| crystal | case | functional | remark | onset energy of the oxygen K-edge NEXAFS spectrum at the 0.25 Mb level [eV] | centre of gravity of the oxygen K-edge X-ray absorption spectrum over 528–548 eV [eV] | 1st peak energy in O K-XANES (of 3 peaks) [eV] | absorption peak position E_peak at the O K edge (peak 2 of 3) [eV] | hν at O K-edge XAS peak 3 of 3 [eV] |
|---|---|---|---|---|---|---|---|---|
| low-density amorphous InGaZnO4 (4.75 g/cm³) | O atom (neighbours Ga at 1.90 Å (which has 4 O), Zn at 1.97 Å (4 O), In at 2.16 Å (5 O), In at 2.42 Å (5 O)), sample 5, generated by quenching, no defect introduced, smeared by 1 eV, energy axis anchored to the peak position measured for ZnO | LAK with a full core hole on r²SCAN geometries | such values missed their lab check; a learned potential made the glass | 531.86 | 538.49 | 534.4 | 536.4 | 539.4 |